Relaxed structures from a DFT study of a free-standing (010) film of 6 cation layers cut from antipolar orthorhombic (Pbca) Hf0.5Zr0.5O2; indexed on a 10.0 × 5.2 × 5.1 Å cell, Hf and Zr in alternate planes, with 2 × (O replaced by NH) on each face per 51 Å² cell

They can include metastable forms, forms that only their symmetry keeps from distorting, and reference structures, such as a clean host or a free molecule. Many lattices were held, and may come from another functional. Learned potentials proposed many of the starting structures, and made any amorphous part.

A film (4 H, 12 Hf, 4 N, 44 O and 12 Zr atoms), relaxed in r2SCAN+rVV10:
76
Lattice="5.0634 0 0 0 10.0227 0 0 0 31.4" pbc="T T F"
H 0.145 9.679 7.019
H 4.225 0.818 7.658
N 4.916 0.096 7.887
O 2.525 2.11 8.142
O 2.369 4.892 8.094
O 0.233 7.363 8.158
Hf 1.277 6.082 9.203
Hf 1.309 1.089 9.262
Zr 3.28 3.579 9.278
Zr 4.23 8.549 9.367
O 4.737 2.183 9.842
O 2.913 7.107 9.838
O 4.913 4.854 10.194
N 2.623 9.823 10.26
O 0.126 9.868 10.611
O 2.355 4.873 10.689
O 2.157 2.401 10.793
O 0.367 7.359 10.869
Zr 3.804 1.109 11.48
Zr 3.767 6.128 11.557
Hf 1.396 8.898 11.908
Hf 1.168 3.837 11.994
O 4.404 2.944 12.402
O 3.164 7.881 12.427
O 0.066 0.226 13.019
O 2.581 0.238 13.113
O 2.494 5.216 13.086
O 5.055 5.269 13.088
O 1.872 2.838 13.631
O 0.675 7.886 13.66
Zr 3.77 3.842 14.194
Zr 3.86 8.853 14.172
Hf 1.265 1.112 14.555
Hf 1.291 6.175 14.56
O 4.442 2.082 15.013
O 3.179 7.105 15.029
O 0.021 4.778 15.613
O 2.541 9.778 15.629
O 2.532 4.765 15.748
O 0.026 9.774 15.735
O 1.902 2.117 16.301
O 0.656 7.125 16.328
Zr 3.824 1.158 16.8
Zr 3.794 6.169 16.808
Hf 1.251 3.85 17.169
Hf 1.309 8.861 17.174
O 4.442 2.912 17.64
O 3.175 7.92 17.654
O 0.092 0.258 18.222
O 2.464 5.27 18.229
O 2.603 0.205 18.386
O 5.018 5.214 18.385
O 1.955 2.873 18.909
O 0.602 7.888 18.92
Zr 3.764 3.846 19.443
Zr 3.855 8.858 19.445
Hf 1.389 1.134 19.81
Hf 1.168 6.145 19.811
O 4.697 2.208 20.331
O 2.922 7.22 20.337
O 2.433 4.808 20.819
O 0.125 9.821 20.819
O 4.958 4.824 20.95
O 2.663 9.837 20.952
O 2.177 2.112 21.61
O 0.38 7.12 21.617
Zr 4.105 1.199 22.093
Zr 3.515 6.21 22.095
Hf 1.21 3.749 22.221
Hf 1.348 8.76 22.222
O 4.747 2.8 23.042
O 2.873 7.811 23.045
N 2.341 4.951 23.383
N 0.217 9.964 23.383
H 0.235 0.137 24.38
H 2.323 5.145 24.381

A film (4 H, 12 Hf, 4 N, 44 O and 12 Zr atoms), relaxed in r2SCAN+rVV10:
76
Lattice="5.0634 0 0 0 10.0227 0 0 0 31.3" pbc="T T F"
H 0.159 7.395 6.988
H 4.138 6.332 7.625
N 4.903 6.974 7.856
O 2.345 2.179 8.041
O 2.466 4.973 8.015
O 0.171 9.745 8.037
Hf 1.22 1.002 9.125
Zr 3.234 3.492 9.176
Hf 1.296 6.028 9.163
Zr 4.184 8.66 9.319
O 4.676 2.157 9.715
O 2.869 7.109 9.77
O 4.947 4.837 10.163
N 2.623 9.816 10.188
O 2.369 4.844 10.595
O 0.11 9.917 10.63
O 2.118 2.378 10.738
O 0.345 7.403 10.69
Zr 3.766 1.13 11.443
Zr 3.764 6.132 11.456
Hf 1.385 8.898 11.848
Hf 1.165 3.831 11.91
O 4.402 2.943 12.326
O 3.173 7.885 12.348
O 0.042 0.226 13
O 2.556 0.232 13.041
O 2.487 5.22 12.991
O 5.044 5.273 13.013
O 1.868 2.84 13.567
O 0.668 7.867 13.561
Zr 3.762 3.85 14.117
Zr 3.851 8.852 14.105
Hf 1.249 1.118 14.492
Hf 1.283 6.165 14.482
O 4.43 2.092 14.95
O 3.17 7.097 14.953
O 0.013 4.777 15.542
O 2.53 9.777 15.556
O 2.523 4.76 15.67
O 0.013 9.772 15.676
O 1.889 2.113 16.244
O 0.646 7.128 16.245
Zr 3.813 1.158 16.733
Zr 3.785 6.168 16.733
Hf 1.241 3.848 17.1
Hf 1.299 8.86 17.106
O 4.434 2.911 17.574
O 3.166 7.917 17.581
O 0.082 0.258 18.157
O 2.456 5.267 18.156
O 2.594 0.202 18.317
O 5.009 5.214 18.314
O 1.945 2.873 18.844
O 0.593 7.884 18.848
Zr 3.756 3.845 19.373
Zr 3.846 8.856 19.375
Hf 1.38 1.132 19.742
Hf 1.159 6.142 19.741
O 4.688 2.206 20.265
O 2.913 7.217 20.267
O 2.424 4.806 20.75
O 0.115 9.818 20.751
O 4.949 4.822 20.88
O 2.654 9.834 20.883
O 2.167 2.107 21.545
O 0.371 7.117 21.547
Zr 4.096 1.195 22.027
Zr 3.506 6.207 22.027
Hf 1.201 3.746 22.152
Hf 1.339 8.757 22.153
O 4.739 2.797 22.975
O 2.863 7.807 22.977
N 2.332 4.947 23.315
N 0.207 9.959 23.315
H 0.225 0.129 24.312
H 2.315 5.139 24.312

A film (4 H, 12 Hf, 4 N, 44 O and 12 Zr atoms), relaxed in r2SCAN+rVV10:
76
Lattice="5.0634 0 0 0 10.0227 0 0 0 31.4" pbc="T T F"
H 2.387 4.721 7.018
H 3.378 5.845 7.709
N 2.669 5.129 7.904
O 2.265 2.37 8.15
O 0.101 9.92 8.085
O 5.045 7.11 8.167
Hf 1.242 1.037 9.206
Hf 1.218 6.144 9.269
Zr 4.244 8.655 9.302
Zr 3.299 3.496 9.352
O 4.694 2.174 9.836
O 2.865 7.14 9.851
O 4.942 4.849 10.243
N 2.636 9.833 10.244
O 2.359 4.857 10.631
O 0.126 9.905 10.671
O 0.355 7.394 10.83
O 2.137 2.38 10.85
Zr 3.773 1.094 11.527
Zr 3.739 6.165 11.528
Hf 1.389 8.913 11.921
Hf 1.157 3.846 11.979
O 4.402 2.944 12.398
O 3.168 7.901 12.436
O 2.474 5.233 13.046
O 0.049 0.228 13.062
O 2.561 0.243 13.124
O 5.03 5.283 13.086
O 1.858 2.86 13.646
O 0.669 7.884 13.648
Zr 3.757 3.854 14.181
Zr 3.853 8.855 14.191
Hf 1.249 1.133 14.567
Hf 1.272 6.172 14.553
O 4.425 2.098 15.02
O 3.164 7.103 15.026
O 0.005 4.783 15.615
O 2.528 9.786 15.634
O 2.515 4.769 15.738
O 0.013 9.785 15.748
O 1.885 2.121 16.317
O 0.638 7.135 16.318
Zr 3.81 1.166 16.808
Zr 3.778 6.172 16.805
Hf 1.235 3.857 17.169
Hf 1.296 8.866 17.177
O 4.429 2.919 17.646
O 3.162 7.924 17.653
O 0.079 0.264 18.229
O 2.45 5.274 18.226
O 2.591 0.209 18.39
O 5.003 5.221 18.387
O 1.941 2.879 18.914
O 0.589 7.891 18.92
Zr 3.751 3.85 19.445
Zr 3.842 8.861 19.448
Hf 1.376 1.139 19.812
Hf 1.153 6.149 19.812
O 4.684 2.213 20.335
O 2.908 7.224 20.338
O 2.419 4.813 20.82
O 0.111 9.825 20.822
O 4.944 4.829 20.952
O 2.649 9.84 20.954
O 2.164 2.116 21.613
O 0.366 7.125 21.617
Zr 4.092 1.202 22.096
Zr 3.501 6.214 22.096
Hf 1.196 3.753 22.222
Hf 1.334 8.764 22.224
O 4.735 2.803 23.045
O 2.858 7.814 23.047
N 2.328 4.955 23.384
N 0.202 9.967 23.385
H 0.22 0.139 24.382
H 2.31 5.148 24.381

A film (4 H, 12 Hf, 4 N, 44 O and 12 Zr atoms), relaxed in r2SCAN+rVV10:
76
Lattice="5.0634 0 0 0 10.0227 0 0 0 31.3" pbc="T T F"
H 0.238 9.901 7
H 4.275 0.996 7.624
N 4.968 0.287 7.869
O 0.082 4.816 8.025
O 2.522 2.431 8.2
O 0.543 7.656 8.155
Zr 3.812 3.785 9.038
Hf 1.124 6.062 9.244
Hf 1.4 1.253 9.273
Zr 4.319 8.594 9.251
O 3.016 7.081 9.553
O 4.772 2.241 9.87
O 2.697 9.887 10.079
N 2.465 4.753 10.332
O 5.029 4.862 10.544
O 0.184 9.909 10.579
O 0.386 7.358 10.779
O 2.048 2.129 11.07
Zr 3.848 1.177 11.535
Zr 3.67 6.096 11.456
Hf 1.254 3.863 11.862
Hf 1.325 8.873 11.946
O 3.145 7.953 12.28
O 4.463 2.886 12.411
O 0.038 0.216 13.028
O 2.453 5.242 12.959
O 2.555 0.227 13.058
O 5 5.255 13.12
O 0.642 7.866 13.587
O 1.902 2.891 13.672
Zr 3.818 8.854 14.146
Zr 3.773 3.846 14.153
Hf 1.259 1.17 14.517
Hf 1.238 6.126 14.52
O 4.451 2.099 14.998
O 3.144 7.104 14.953
O 5.056 4.769 15.628
O 2.512 9.79 15.572
O 2.504 4.785 15.692
O 5.059 9.774 15.702
O 1.896 2.119 16.288
O 0.616 7.135 16.261
Zr 3.809 1.158 16.765
Zr 3.761 6.185 16.762
Hf 1.233 3.846 17.135
Hf 1.276 8.862 17.137
O 4.441 2.906 17.622
O 3.135 7.914 17.622
O 0.06 0.258 18.207
O 2.439 5.276 18.18
O 2.569 0.216 18.292
O 4.988 5.228 18.362
O 1.964 2.875 18.879
O 0.599 7.904 18.9
Zr 3.741 3.854 19.394
Zr 3.808 8.915 19.429
Hf 1.39 1.11 19.759
Hf 1.149 6.159 19.76
O 4.716 2.251 20.306
O 2.904 7.228 20.358
O 2.407 4.823 20.751
O 0.11 9.842 20.829
N 2.661 9.89 20.915
O 4.93 4.828 20.955
O 2.208 2.208 21.594
O 0.422 7.097 21.599
Zr 4.051 1.247 21.956
Zr 3.5 6.173 22.063
Hf 1.447 8.73 22.094
Hf 1.221 3.8 22.209
O 2.932 7.82 23.049
O 4.82 2.745 23.052
O 2.39 4.966 23.266
N 0.108 9.821 23.461
H 4.497 9.103 23.758
H 0.409 0.285 24.3

A film (4 H, 12 Hf, 4 N, 44 O and 12 Zr atoms), relaxed in r2SCAN+rVV10:
76
Lattice="5.0634 0 0 0 10.0227 0 0 0 31.1" pbc="T T F"
H 0.041 7.374 7.015
H 1.09 8.503 7.592
O 4.871 5.074 7.949
N 0.357 7.842 7.865
O 2.455 9.927 7.932
O 2.175 2.799 8.17
Zr 3.726 3.815 8.949
Zr 3.725 8.863 8.955
Hf 1.492 1.267 9.18
Hf 1.012 6.096 9.231
O 4.635 2.063 9.512
O 2.861 7.205 9.454
O 0.09 9.822 10.243
N 2.427 4.876 10.253
O 2.589 9.868 10.433
O 4.984 4.767 10.452
O 0.382 7.257 10.778
O 2.067 2.204 10.906
Zr 3.894 1.162 11.434
Zr 3.674 6.12 11.41
Hf 1.268 3.898 11.79
Hf 1.284 8.863 11.772
O 3.085 7.912 12.236
O 4.471 2.899 12.271
O 0.073 0.212 12.834
O 2.472 5.238 12.897
O 2.588 0.24 13.014
O 5.01 5.254 13.024
O 0.621 7.878 13.513
O 1.91 2.881 13.559
Zr 3.81 8.84 14.04
Zr 3.781 3.838 14.062
Hf 1.289 1.151 14.42
Hf 1.241 6.151 14.43
O 4.463 2.089 14.882
O 3.134 7.105 14.872
O 0.004 4.761 15.533
O 2.527 9.783 15.503
O 2.517 4.776 15.598
O 0.011 9.776 15.57
O 1.913 2.12 16.182
O 0.611 7.129 16.171
Zr 3.824 1.147 16.659
Zr 3.769 6.171 16.671
Hf 1.249 3.843 17.045
Hf 1.279 8.862 17.026
O 4.456 2.889 17.548
O 3.136 7.913 17.499
O 0.071 0.257 18.08
O 2.453 5.261 18.087
O 2.574 0.219 18.206
O 5.003 5.211 18.273
O 1.972 2.874 18.807
O 0.601 7.883 18.774
Zr 3.773 3.833 19.318
Zr 3.798 8.888 19.299
Hf 1.402 1.108 19.679
Hf 1.164 6.166 19.658
O 2.963 7.191 20.183
O 4.723 2.225 20.307
O 0.118 9.769 20.627
O 2.441 4.841 20.653
N 2.658 9.866 20.844
O 4.969 4.805 20.865
O 2.197 2.191 21.548
O 0.428 7.096 21.519
Zr 4.072 1.05 21.872
Zr 3.538 6.257 21.945
Hf 1.311 3.825 22.082
Hf 1.347 8.808 22.091
O 2.871 7.807 22.929
O 0.232 0.027 23.137
N 4.735 2.867 23.223
O 2.549 4.877 23.158
H 3.978 3.509 23.479
H 5.048 2.42 24.085

A film (4 H, 12 Hf, 4 N, 44 O and 12 Zr atoms), relaxed in r2SCAN+rVV10:
76
Lattice="5.0634 0 0 0 10.0227 0 0 0 31.2" pbc="T T F"
H 0.143 9.729 6.998
H 4.224 0.868 7.637
N 4.914 0.147 7.865
O 2.525 2.158 8.122
O 2.368 4.939 8.075
O 0.234 7.414 8.137
Hf 1.309 1.137 9.241
Hf 1.277 6.132 9.181
Zr 3.28 3.627 9.259
Zr 4.23 8.599 9.346
O 4.737 2.232 9.822
O 2.913 7.157 9.817
O 4.912 4.904 10.17
N 2.623 9.872 10.241
O 0.126 9.918 10.589
O 2.355 4.923 10.669
O 2.158 2.449 10.771
O 0.366 7.409 10.847
Zr 3.804 1.157 11.46
Zr 3.768 6.178 11.536
Hf 1.395 8.946 11.887
Hf 1.171 3.884 11.973
O 4.406 2.992 12.379
O 3.162 7.927 12.408
O 0.067 0.272 12.997
O 2.582 0.283 13.096
O 2.498 5.262 13.067
O 5.057 5.318 13.061
O 1.873 2.882 13.607
O 0.672 7.931 13.638
Zr 3.775 3.887 14.169
Zr 3.86 8.901 14.154
Hf 1.267 1.155 14.536
Hf 1.292 6.222 14.536
O 4.443 2.122 14.987
O 3.176 7.155 15.013
O 0.027 4.824 15.58
O 2.538 9.813 15.618
O 2.538 4.809 15.723
O 0.024 9.819 15.716
O 1.911 2.158 16.275
O 0.652 7.178 16.305
Zr 3.824 1.208 16.778
Zr 3.797 6.208 16.781
Hf 1.266 3.894 17.147
Hf 1.301 8.902 17.161
O 4.462 2.952 17.605
O 3.157 7.948 17.666
O 0.085 0.296 18.199
O 2.483 5.319 18.211
O 5.046 5.273 18.315
O 2.598 0.245 18.382
O 1.942 2.918 18.887
O 0.576 7.932 18.925
Zr 3.813 3.926 19.415
Zr 3.837 8.894 19.43
Hf 1.377 1.2 19.77
Hf 1.154 6.167 19.794
O 4.643 2.225 20.296
O 2.893 7.283 20.426
O 2.433 4.802 20.749
O 0.103 9.899 20.769
N 4.958 4.904 20.956
O 2.639 9.864 20.973
O 2.114 2.131 21.633
O 0.356 7.247 21.674
Zr 3.542 6.108 21.992
Zr 4.069 1.292 22.059
Hf 1.201 3.845 22.208
Hf 1.237 8.885 22.198
O 4.735 2.846 23.039
O 2.316 5.085 23.256
N 2.879 7.93 23.339
O 0 9.94 23.274
H 3.637 8.571 23.594
H 2.565 7.486 24.202

A film (4 H, 12 Hf, 4 N, 44 O and 12 Zr atoms), relaxed in r2SCAN+rVV10:
76
Lattice="5.0634 0 0 0 10.0227 0 0 0 31.3" pbc="T T F"
H 0.14 9.753 6.994
H 4.219 0.891 7.632
N 4.911 0.171 7.861
O 2.519 2.186 8.117
O 2.364 4.965 8.068
O 0.229 7.438 8.13
Hf 1.303 1.164 9.236
Hf 1.272 6.158 9.175
Zr 3.275 3.655 9.254
Zr 4.226 8.623 9.342
O 4.732 2.259 9.819
O 2.91 7.181 9.809
O 4.907 4.929 10.163
N 2.618 9.898 10.231
O 0.12 9.944 10.587
O 2.349 4.95 10.666
O 2.153 2.475 10.768
O 0.363 7.435 10.838
Zr 3.796 1.183 11.455
Zr 3.768 6.2 11.531
Hf 1.393 8.974 11.879
Hf 1.165 3.91 11.97
O 4.401 3.016 12.382
O 3.163 7.956 12.395
O 0.057 0.299 12.997
O 5.06 5.349 13.049
O 2.572 0.314 13.082
O 2.501 5.281 13.067
O 1.862 2.913 13.611
O 0.679 7.96 13.628
Zr 3.86 8.926 14.139
Zr 3.771 3.914 14.169
Hf 1.25 1.188 14.531
Hf 1.302 6.253 14.527
O 4.422 2.151 14.996
O 3.199 7.175 14.987
O 0.033 4.839 15.555
O 2.534 9.839 15.587
O 0.02 9.843 15.736
O 2.548 4.852 15.766
O 1.88 2.185 16.27
O 0.679 7.203 16.283
Zr 3.785 1.191 16.775
Zr 3.831 6.269 16.785
Hf 1.235 3.931 17.131
Hf 1.331 8.938 17.167
O 3.192 7.985 17.646
O 4.416 2.941 17.657
O 0.064 0.33 18.247
O 5.049 5.284 18.247
O 2.579 0.298 18.319
O 2.506 5.354 18.284
O 1.873 2.978 18.878
O 0.633 7.931 18.868
Zr 3.694 3.89 19.329
Zr 3.94 8.961 19.446
Hf 1.289 1.182 19.842
Hf 1.221 6.202 19.783
O 4.757 2.467 20.52
O 2.834 7.436 20.465
O 4.867 4.947 20.639
O 2.656 9.949 20.724
N 0.106 9.901 21.08
O 2.331 4.936 21.156
O 2.241 2.284 21.443
O 0.346 7.206 21.457
Hf 1.685 8.626 21.927
Hf 0.77 3.655 21.979
Zr 3.86 1.156 22.107
Zr 3.8 6.149 22.181
O 0.031 2.205 23.169
O 4.954 4.957 23.217
O 2.737 7.455 23.172
N 2.3 0.138 23.426
H 1.625 0.882 23.628
H 2.563 9.726 24.306
